Simulation summary

## HfMn2Ni9 [P4/mmm], +1.5% uniaxial strain along [100]
GGA-PBEsol results
atomic volume: 11.4 A^3/atom

## Zr3NbAl2N2 [P3m1]
PBEsol+DMFT results
largest lasting magnetic moment of any d shell in the paramagnetic regime: 0.095 μ_B
instantaneous d-shell moment (maximum over sites): 1.700 μ_B
mass enhancement factor: 1.031